{"compound": "K1 Mg1 Sb1", "space_group": "P4/nmm", "method": "r2SCAN meta-GGA", "crystal density [g/cc]": 3.21, "decomposition energy ΔEd (compound minus competing phases) [meV atom⁻¹]": -125, "energy of cohesion [eV/atom]": 2.45}
{"compound": "KTiNbO5", "space_group": "Pnma", "method": "the Bethe-Salpeter equation (on r²SCAN's bands)", "BSE binding energy of the lowest singlet exciton [eV]": 0.912, "exciton singlet–triplet splitting [meV]": 34.3, "offset above S1 of the lowest singlet exciton that is not optically dark [meV]": 4}
{"compound": "B2 C2 Mg1", "space_group": "Pnnm", "method": "TASK", "computed difference between the minimum direct gap and the fundamental gap with the TASK functional [eV]": 0.67}
{"compound": "rock-salt potassium hydride", "method": "r2SCAN meta-GGA", "crystal density [g/cc]": 1.47, "decomposition energy ΔEd (compound minus competing phases) [meV atom⁻¹]": -90, "energy of cohesion [eV/atom]": 1.88, "lab value": "density 1.43 g/cm³ (B1), cohesive energy 88 kcal/mol"}
{"compound": "Mg4 Na1 P3", "space_group": "R-3m", "method": "derived from AMSET without the carriers' screening of phonons (r²SCAN's bands fitted to HSE06's, with spin-orbit coupling), and from the phonons' Boltzmann equation (r²SCAN+rVV10)", "ZT_max (n-type, T = 900 K, κph scaled from 300 K)": 0.896}
{"compound": "Al1 Hf3 O1", "space_group": "Cmcm", "method": "r²SCAN, from the optical spectrum", "Drude plasma frequency [eV]": 3.72}
{"compound": "antiperovskite Y3SnC", "method": "r2SCAN meta-GGA", "percentage of the positive CTE contribution offset by negative-Grüneisen modes at 300 K (r2SCAN) [%]": 0.00, "fully quasi-harmonic mean linear thermal expansivity at T = 300 K computed with r2SCAN [ppm/K]": 9.1}
{"compound": "CuCrO4 (copper(II) chromate)", "space_group": "Cmcm", "method": "r²SCAN+U, with HSE06's ε∞", "static dielectric constant ε0": 7.7}
{"compound": "AgBr2", "space_group": "P-1", "method": "HSE06 hybrid DFT", "computed band gap [eV]": 0.12}
{"compound": "GaVO4 (gallium vanadate)", "space_group": "Cmcm", "system": "temperature: 300", "method": "Boltzmann equation in r²SCAN", "isotropic average of the lattice thermal conductivity at 300 K at the r2SCAN level [W/(m K)]": 12.7, "lowest principal lattice thermal conductivity at 300 K from the phonon Boltzmann equation with r2SCAN force constants [W/(m K)]": 11.08, "highest-to-lowest directional ratio of lattice thermal conductivity κl at 300 K obtained by solving the BTE with r2SCAN force constants": 1.37, "average phonon linewidth-to-frequency ratio at 300 K from the Boltzmann transport equation with r2SCAN [%]": 1.64, "proportion of κL due to wave-like phonon tunnelling at 300 K (Boltzmann equation, r2SCAN) [%]": 2.72}
{"compound": "As2 Se1 Y3", "space_group": "Immm", "method": "r2SCAN meta-GGA", "bulk resistivity at room temperature [micro-ohm cm]": 16.9}
{"compound": "spinel mercury indium sulfide", "system": "wavelength: 355, thickness: 2000, diameter: 50, bias: 3, gap: HSE06, bands: hse06", "method": "AMSET (on HSE06's bands)", "electron drift mobility in the photodiode [cm² V⁻¹ s⁻¹]": 336.9, "μp in the photodiode [cm² V⁻¹ s⁻¹]": 10.5}
{"compound": "Au1 Cr1 Se2", "space_group": "R-3m", "method": "r2SCAN meta-GGA", "max. atomic moment [Bohr magnetons]": 2.89, "magnetisation μ0M [T]": 0.00, "energy by which FM order is favored over the best competing order [meV per magnetic atom]": -3}
{"compound": "Ga1 N2 Ti3", "space_group": "P63/mmc", "system": "wavelength: 633, thickness: 10", "method": "r²SCAN, for the best-conducting or the mean polarisation", "remark": "above a zero of ε1 at 0.34 eV that is too damped to count", "lowest plasmon excitation energy (polarization-averaged or polarized along the best-conducting direction) [eV]": 15.32}
{"compound": "YHf4N4", "space_group": "I4/m", "method": "r2SCAN meta-GGA", "heat of formation [eV/atom]": -1.72}
{"compound": "Bi2Te", "space_group": "P-3m1", "method": "HSE06 hybrid DFT", "total magnetic moment per atom [μ_B/atom]": 0.00}